Calculations on Cd substituting for Al (next to 6 Al, 2 Pt and 6 Rh) in Rh5PtAl6 (C2/m) (1 in 18) with BEEF-vdW yield a density of states within about 0.4 eV of the Fermi level of 0.354 states/eV per atom.